According to optB88-vdW//r²SCAN+rVV10, the reaction Si-H* + Hf(NEtMe)4 → Si-NEtMe* + HfH(NEtMe)3 (Hf(NEtMe)4 = tetrakis(ethylmethylamido)hafnium) on 4H-SiC(0001) with 1 ML of H (one atop each surface Si) (A = 1.56 nm² per cell) (remark: not checked against measurements; on the hexagonally stacked one of this polytype's two terraces; the gaseous product is hardly bound there) has a ΔE, separated reactants → adsorbed products of 1.64 eV. At the transition-state theory on rev-vdW-DF2//r²SCAN+rVV10 level, the reaction O-H* + RuCp2 → O-Ru(C5H5)* + CpH (RuCp2 = bis(cyclopentadienyl)ruthenium) on dried amorphous SiO$_2$ surface exposing strained Si sites (free OH density 1.4 nm⁻²) (1.45 nm² periodic slab, gas held at 10 Pa) (remark: not checked against measurements; one patch of a glass that a learned potential made; the slab has a lower form) shows an activation energy from the local Arrhenius slope for gaseous product desorption at 250 °C of 1.43 eV and a log10[k$_{des}$(product) (s⁻¹)] at 250 °C of 4.7. At the optB88-vdW//r²SCAN+rVV10 level, the reaction [C4H10O3P]H* + MoF6 → [C4H10O3P]MoF5* + HF at a full inhibitor layer of butylphosphonic acid (bound by BuPO3H2 → PC4H10O3* + ½ H2; 5.4 per nm²) on bare tungsten(110) (A = 1.48 nm² per cell) (remark: not checked against measurements; an unconfirmed saddle; its electronic state is in doubt) shows a ΔE$_{TS}$ (vs. separated reactants) of -0.80 eV. At the r²SCAN+rVV10 level, the reaction [C5HF6O2]* + Mo(CO)6 → [C5HF6O2]Mo(CO)5* + CO at a full inhibitor layer of hexafluoroacetylacetone (enol) (bound by Hhfac → C5HO2F6* + ½ H2; 2.8 per nm²), less one molecule per cell, on bare TiN(100) (1.78 nm² cell) (remark: not checked against measurements; from a constrained structure, not a true saddle; its electronic state is in doubt) shows a ΔE$_{TS}$ (vs. separated reactants) of 2.17 eV and a surface reaction barrier starting from the adsorbed state of 2.97 eV. According to transition-state theory on rev-vdW-DF2//r²SCAN+rVV10, bis(ethylcyclopentadienyl)ruthenium adsorbed on monoclinic HfO$_2$(001) after amination to coverages of 3.8 nm⁻² bridging NH$_2$ and 3.8 nm⁻² bridging OH (A = 1.06 nm² per cell) (remark: not checked against measurements; crowded by its periodic images; the slab has a lower form) has an Arrhenius parameter E$_a$ of molecular desorption at 250 °C of 0.71 eV, a log10 of the molecular desorption rate constant in s⁻¹ at 150 °C of 9.4, a log10 of the molecular desorption rate constant in s⁻¹ at 250 °C of 11.1, a log10 of the molecular desorption rate constant in s⁻¹ at 350 °C of 12.1 and a log10 of the molecular desorption rate constant in s⁻¹ at 450 °C of 12.9. At the r²SCAN+rVV10 level, the reaction [C6H6O3P]* + HfCl4 → Cl* + [C6H6O3P]HfCl3* at a full inhibitor layer of phenylphosphonic acid (bound by PhPO3H2 → PC6H6O3* + ½ H2; 4.7 per nm²) on bare copper(111) (A = 1.48 nm² per cell) (remark: not checked against measurements; includes a rearrangement of the surface) shows a ΔE, separated reactants → adsorbed products of 0.28 eV. At the transition-state theory on optB88-vdW//r²SCAN+rVV10 level, the reaction Hf(NMe2)4 → C8H23HfN4* + H* (by C-H scission; Hf(NMe2)4 = tetrakis(dimethylamido)hafnium) at a full inhibitor layer of butanethiol (bound by BuSH → C4H9S* + H*; 4.4 per nm²) on NiSi(010) (bare, space group Pnma, shortest axis b) (1.13 nm² periodic slab, gas held at 10 Pa) (remark: not checked against measurements; crowded by its periodic images; the slab has a lower form; with estimated vibrations) shows an Arrhenius activation energy for reaction from the adsorbed state (250 °C) of 2.56 eV and a log10 of the surface reaction rate constant relative to the adsorbed state, k in s⁻¹, T = 250 °C of -17.7. According to transition-state theory on rev-vdW-DF2//r²SCAN+rVV10, the reaction Ru(tmm)(CO)3 → C7H5O3Ru* + H* (by C-H scission; Ru(tmm)(CO)3 = tricarbonyl(trimethylenemethane)ruthenium) at a full inhibitor layer of butyltrihydroxysilane (bound by Si(nBu)(OH)3 → SiC4H11O3* + ½ H2; 5.1 per nm²), less one molecule per cell, on bare ruthenium(0001) (1.57 nm² periodic slab, gas held at 10 Pa) (remark: not checked against measurements; an unconfirmed saddle; the reference layer relaxed to a lower form; with estimated vibrations) has an Arrhenius activation energy for reaction from the adsorbed state (250 °C) of 1.46 eV, a log10 of the surface reaction rate constant relative to the adsorbed state, k in s⁻¹, T = 250 °C of -1.6, a lg(k$_{rev}$/s⁻¹), T = 250 °C of 7.4 and a log10 of the reactive uptake coefficient at 250 °C of -15.8. According to transition-state theory on rev-vdW-DF2//r²SCAN+rVV10, the reaction C6H15O3Si* + H2O → Si(nPr)(OMe)3 + OH* at a full inhibitor layer of trimethoxy(propyl)silane (bound by Si(nPr)(OMe)3 → SiC6H15O3* + ½ H2; 1.8 per nm²) on bare Pt(111) (1.67 nm² cell, gas at 10 Pa) (remark: r2SCAN+rVV10 missed its lab check on layers' densities and losses) has an Arrhenius activation energy for reaction from the adsorbed state (250 °C) of 1.44 eV, a log10 of the surface reaction rate constant relative to the adsorbed state, k in s⁻¹, T = 250 °C of -1.7, a lg(k$_{rev}$/s⁻¹), T = 250 °C of 4.9, an activation energy from the local Arrhenius slope for gaseous product desorption at 250 °C of 1.02 eV, a log10[k$_{des}$(product) (s⁻¹)] at 250 °C of 9.2 and a log10 of the reactive uptake coefficient at 250 °C of -13.9. According to transition-state theory on optB88-vdW//r²SCAN+rVV10 (no better than guessing on published processes), the initial uptake of HfCl4 with no inhibitor on clean RuO$_2$(110) vs. a-SiO$_2$ with 4.1 OH/nm² (partial pressure of the precursor: 10 Pa) (remark: r2SCAN+rVV10 missed its lab check on sticking probabilities; first steps on ideal surfaces, not a film's selectivity; one patch of a glass that a learned potential made; the slab has a lower form; this approach missed its lab check on selectivity; uptake on RuO2(110) may be too high) has a base-10 logarithm of the RuO$_2$(110)-to-SiO$_2$ uptake rate ratio at 150 °C of 0.0, a base-10 logarithm of the RuO$_2$(110)-to-SiO$_2$ uptake rate ratio at 250 °C of 0.0 and a base-10 logarithm of the RuO$_2$(110)-to-SiO$_2$ uptake rate ratio at 350 °C of 0.1. At the rev-vdW-DF2//r²SCAN+rVV10 level, bis(ethylcyclopentadienyl)ruthenium adsorbed on bare tetragonal W2N(001), of the β-Mo2N type (1.46 nm² cell) (remark: not checked against measurements; crowded by its periodic images; its electronic state is in doubt; the adsorbed molecule has a nearly broken bond; the slab has a lower form) shows a molecular adsorption energy, E(surface + molecule) − E(surface) − E(molecule) of -3.61 eV. At the ωB97M-V//r²SCAN+rVV10 level, the reaction O-H* + HfCl4 → O-HfCl3* + HCl at a full inhibitor layer of aniline (bound by aniline + OH* → C6H6N* + H2O; 3.3 per nm²), less one molecule per cell, on (0001) facet of hexagonal La$_2$O$_3$ bearing 10.0 hydroxyl (OH) groups per square nanometer (A = 1.20 nm² per cell) (remark: not checked against measurements; from a constrained structure, not a true saddle; the slab has a lower form; the surface has many forms, and lower ones may exist; the true top may be higher) shows a ΔE$_{TS}$ (vs. separated reactants) of -1.27 eV, a surface reaction barrier starting from the adsorbed state of 0.65 eV and a ΔE‡ shift of the TS level by the inhibitor (inhibited − uninhibited, best site on each) of 1.36 eV. At the HSE06-D3(BJ)//r²SCAN+rVV10 level, the reaction Ru(tmm)(CO)3 → Ru(tmm)(CO)2* + CO (Ru(tmm)(CO)3 = tricarbonyl(trimethylenemethane)ruthenium) at a full inhibitor layer of acetic acid (bound by AcOH + OH* → C2H3O2* + H2O; 4.1 per nm²), less one molecule per cell, on amorphous MoO3 with 4.1 OH per nm² (a model of molybdenum's native oxide) (1.46 nm² cell) (remark: not checked against measurements; a structure isn't fully relaxed; from a constrained structure, not a true saddle; one patch of a glass that a learned potential made; the reference layer relaxed to a lower form) shows a ΔE‡ shift of the TS level by the inhibitor (inhibited − uninhibited, best site on each) of 0.20 eV. According to transition-state theory on r²SCAN+rVV10, the reaction [C6H5N]H* + Ru(EtCp)2 → [C6H5N]Ru(EtCp)* + EtCpH (Ru(EtCp)2 = bis(ethylcyclopentadienyl)ruthenium) at a full inhibitor layer of aniline (bound by aniline → C6H6N* + ½ H2; 3.0 per nm²), less one molecule per cell, on bare rhodium(111) (0.99 nm² periodic slab, gas held at 10 Pa) (remark: not checked against measurements; an unconfirmed saddle; r2SCAN+rVV10's magnetism here may be an artefact; with estimated vibrations) has a log10 A (s⁻¹), reaction from the adsorbed state, 250 °C of 13.0 and a log10 of the surface reaction rate constant relative to the adsorbed state, k in s⁻¹, T = 250 °C of -10.7. At the transition-state theory on HSE06-D3(BJ)//r²SCAN+rVV10 level, the reaction C8H18O3P* + H2O → OctPO3H2 + OH* at a full inhibitor layer of octylphosphonic acid (bound by OctPO3H2 + NH2* → PC8H18O3* + NH3; 4.3 per nm²) on amorphous Si$_3$N$_4$ surface with 4.3 NH$_2$ nm⁻² and 4.3 NH nm⁻² (1.16 nm² periodic slab, gas held at 10 Pa) (remark: r2SCAN+rVV10 missed its lab check on layers' densities and losses; its edge-sharing tetrahedra may be unusually reactive; one patch of a glass that a learned potential made; the slab has a lower form) shows a log₁₀ of the net reaction rate per surface site (s⁻¹) at 150 °C, side reactions ignored of -14.2, a log₁₀ of the net reaction rate per surface site (s⁻¹) at 250 °C, side reactions ignored of -9.7, a log₁₀ of the net reaction rate per surface site (s⁻¹) at 350 °C, side reactions ignored of -7.7 and a log₁₀ of the net reaction rate per surface site (s⁻¹) at 450 °C, side reactions ignored of -6.4. At the r²SCAN+rVV10 level, the reaction Co(CO)3(NO) → Co(CO)3* + NO* on bare cobalt(0001) (A = 0.84 nm² per cell) (remark: this method missed its lab check on barriers) shows a surface reaction barrier starting from the adsorbed state of 0.36 eV and a ΔE$_{TS}$ (vs. separated reactants) of -2.31 eV. According to optB88-vdW//r²SCAN+rVV10, the reaction HfCl4 → HfCl4* (between the inhibitors) at a full inhibitor layer of butylphosphonic acid (bound by BuPO3H2 → PC4H10O3* + H*; 2.8 per nm²) on OH-terminated wz-CoO(0001), 5.7 bridge-bonded OH per nm², a model for cobalt's native oxide (A = 1.40 nm² per cell) (remark: not checked against measurements; this method nearly closes the oxide's gap) has a ΔE, separated reactants → adsorbed products of -2.15 eV. According to transition-state theory on rev-vdW-DF2//r²SCAN+rVV10 (no better than guessing on published processes), the initial uptake of bis(ethylcyclopentadienyl)ruthenium with no inhibitor on pristine Ir(111) against a methylated amorphous SiO$_2$ model of SiOCH bearing 2.8 Si-CH$_3$ and 1.4 OH groups per nm² (partial pressure of the precursor: 10 Pa) (remark: this method missed its lab check on sticking probabilities; first steps on ideal surfaces, not a film's selectivity; one patch of a glass that a learned potential made; the slab may have a lower form; this approach missed its lab check on selectivity; uptake on Ir(111) may be too high; uptake on SiOCH may be too high) has a log10 uptake rate on Ir(111) minus log10 uptake rate on SiOCH at 250 °C of 17.8 and a log10 uptake rate on Ir(111) minus log10 uptake rate on SiOCH at 350 °C of 15.0. At the HSE06-D3(BJ)//r²SCAN+rVV10 level, the reaction O-H* + MoO2(acac)2 → O-MoO(OH)(acac)2* (MoO2(acac)2 = bis(acetylacetonato)dioxomolybdenum) on Cu$_2$O(100) slab with 5.6 bridge-bonded OH per nm² (native Cu oxide model) (A = 1.43 nm² per cell) (remark: r2SCAN+rVV10 missed its lab check on barriers; a higher saddle may lie on the way; an unconfirmed saddle) shows a ΔE$_{TS}$ (vs. separated reactants) of 0.01 eV. At the RPBE//r²SCAN+rVV10 level, the reaction HfCp(OMe)3 → Hf(C5H5)(OMe)2* + OMe* (HfCp(OMe)3 = (cyclopentadienyl)trimethoxohafnium) on amorphous-like RuO$_2$ layer on Ru(0001) with 3.8 surface OH per nm² (modelling Ru's native oxide) (A = 1.57 nm² per cell) (remark: r2SCAN+rVV10 missed its lab check on barriers; its electronic state is in doubt; one patch of a glass that a learned potential made; the saddle may be that of another motion) shows a ΔE$_{TS}$ (vs. separated reactants) of 2.10 eV. According to HSE06-D3(BJ)//r²SCAN+rVV10 with a ωB97M-V cluster correction, the reaction RuH(dmpd)* + H2 → RuH2* + Hdmpd on Si(100)-(2×1), with one H on each dimer atom, carrying the product of Si-H* + Ru(dmpd)2 → Si-Ru(dmpd)* + Hdmpd (with further changes of bonds) (A = 1.18 nm² per cell) (remark: not checked against measurements; other bonds change too; the precursor's own reaction is doubtful) has a ΔE, separated reactants → adsorbed products of -0.13 eV, an overall reaction energy, separated reactants to separated products of 1.65 eV and a product desorption energy of 1.78 eV. At the transition-state theory on optB88-vdW//r²SCAN+rVV10 level, MoO2Cl2 adsorbed on a full inhibitor layer of aniline (bound by aniline → C6H6N* + ½ H2; 4.3 per nm²), less one molecule per cell, on NiAl (110), bare (0.92 nm² periodic slab, gas held at 10 Pa) (remark: not checked against measurements; with estimated vibrations) shows a common logarithm of the fraction of sites occupied by the intact molecule at equilibrium at 400 °C, disregarding reactions of 0.0. At the transition-state theory on rev-vdW-DF2//r²SCAN+rVV10 level, the reaction [C4H9S]* + Mo(CO)6 → [C4H9S]Mo(CO)5* + CO at a full inhibitor layer of butanethiol (bound by BuSH → C4H9S* + ½ H2; 5.9 per nm²) on bare molybdenum(110) (1.54 nm² periodic slab, gas held at 10 Pa) (remark: not checked against measurements; a structure isn't fully relaxed; from a constrained structure, not a true saddle; the final products' energy is unknown; with estimated vibrations) shows a log₁₀ of the net reaction rate per surface site (s⁻¹) at 150 °C, side reactions ignored of -60.9, a log₁₀ of the net reaction rate per surface site (s⁻¹) at 250 °C, side reactions ignored of -49.7 and a log₁₀ of the net reaction rate per surface site (s⁻¹) at 350 °C, side reactions ignored of -42.0.